Calculated properties

According to r²SCAN+rVV10, O8Os3 [No. 65] has a crystal density of 8.26 g/cm^3, a formation energy ΔEcp relative to the most competing phases of 80 meV/atom, a cohesive energy per atom of 5.44 eV atom⁻¹ and an electronic density of states at the Fermi level N(EF) of 0.30 per eV per atom. According to Boltzmann transport at a constant relaxation time (r²SCAN's bands fitted to HSE06's, with spin-orbit coupling), BiSb3Zn2 [No. 76] (temperature: 900, bands: hse06, doping: 19) has a Seebeck coefficient at 900 K and a hole concentration of 10¹⁹ cm⁻³ in the constant relaxation time approximation of 470 μV K⁻¹, a hole conductivity effective mass at 900 K and a carrier concentration of 10¹⁹ cm⁻³ of 1.58 m_0, a Nv*K* for 10¹⁹ holes/cm³ at T = 900 K of 0.8, a p-type PF_max (900 K, τ = 10 fs) of 18.8 μW/(cm K²), a best-axis power factor S²σ at optimal hole doping at 900 K for a relaxation time of 10 fs of 23.2 μW/(cm K²) and a best-to-worst-axis S²σ ratio at 900 K, at the hole concentration that maximizes the best-axis S²σ of 2.4. According to DFT (r2SCAN), GeNi2Sr [No. 59] has a net magnetization of 0.00 Bohr magnetons per atom. According to r²SCAN, from the optical spectrum, Hf6N15Sc8Zn [No. 166] has a plasma frequency of the Drude term of 4.68 eV. At the DFT (r2SCAN) level, Ge3Hf3Mg2 [No. 193] shows a net magnetization of 0.00 Bohr magnetons per atom. At the linear response in PBEsol level, ErGa3 [No. 221] shows an electron-phonon coupling parameter λel-ph of 0.57. According to r²SCAN+U, monoclinic CuO [C2/c] (temperature: 300) has a Γ_4ph/Γ_total of heat-carrying phonons at 300 K (r2SCAN+U, BTE) of 7.5 % and a MFP above which phonons contribute half of κL at 300 K from the Boltzmann transport equation with r²SCAN+U of 69.1 nm. According to DFT (r2SCAN), IrLaTe [No. 62] has a net magnetization of 0.00 Bohr magnetons per atom. According to DFT (r2SCAN), CNTi3(010) [No. 12] has a work function φ of 3.37 eV. According to hybrid DFT (HSE06), CdO2P2Th2 [No. 115] has a computed E_gap of 0.93 eV. According to DFT (r2SCAN), Mg2PtGa [F-43m] has an energy width ΔE of the transparent range above the lowest plasmon resonance of 0.00 eV, a spectral bandwidth of optical hyperbolicity of 0.00 eV, a C* of 6, a L* of 72, a redness (a*) of -5 and a CIELAB b* of -3. At the r²SCANh level, Ni3O6Te [No. 146] (remark: the magnetic order is undecided) shows a net magnetization of 0.00 Bohr magnetons per atom. According to a model fitted to full electron-phonon transport (PBEsol, on bands fitted to HSE06's, with spin-orbit coupling), S2Zr [No. 164] has a p-type PF_max of 7 μW/(cm K²). According to r²SCAN+rVV10, Ag4Sn [No. 11] has a net magnetization of 0.00 Bohr magnetons per atom. At the DFT (r2SCAN) level, CuScSe2 [No. 12] shows a net magnetization of 0.00 Bohr magnetons per atom. According to DFT (r2SCAN), K2Mg4SiAs2 [I4/mmm] has a crystal density of 2.63 g/cm^3, a formation energy ΔEcp relative to the most competing phases of 0 meV/atom and a cohesive energy per atom of 2.74 eV atom⁻¹. At the vdW-DF3-opt2 level, S3Ta [No. 11] shows an enthalpy of formation of -0.89 eV atom⁻¹. According to DFT (r2SCAN), O6Sn2Zr(100) [No. 136] has a surface formation energy of 1.40 J/m2. According to hybrid DFT (HSE06), LuAgMgTe3 [R3m] has a computed E_gap of 1.62 eV. At the DFT (r2SCAN) level, Mg3N2O2V [No. 166] shows an enthalpy of formation of -2.07 eV atom⁻¹. At the r²SCAN+rVV10 level, Cd2LaNaS2Te2(11-26) [No. 166] (remark: perhaps lowered by a distortion) shows a surface formation energy of 0.56 J/m2. According to r²SCAN+D4, for the best-conducting or the mean polarisation, ZrTeSe [P3m1] has an interband onset energy (interband ε₂ = 1, best-conducting or average polarisation) of 0.63 eV. At the hybrid DFT (HSE06) level, AgCuSiTe4Zn [No. 82] shows a computed minimum direct energy gap of 1.66 eV. At the Boltzmann equation in the hybrid HSE06 level, α-AlF3 (temperature: 300) shows an average lattice thermal conductivity at 300 K from the Boltzmann transport equation (HSE06) of 17.98 W/mK, a lattice contribution to the thermal conductivity at 300 K, minimized over direction (Boltzmann equation, HSE06 hybrid functional) of 16.83 W/mK, a highest-to-lowest directional ratio of lattice thermal conductivity κl at 300 K obtained by solving the BTE with HSE06 of 1.20, a HSE06-BTE average phonon linewidth normalized by frequency at 300 K of 1.44 % and an off-diagonal share of the lattice thermal conductivity at 300 K in an HSE06 BTE calculation of 3.70 %. Measurements on AlF3 (phase not stated) find a thermal conductivity of 0.31 W/(m K) (cross-plane, 0.194-0.544 um film on sapphire).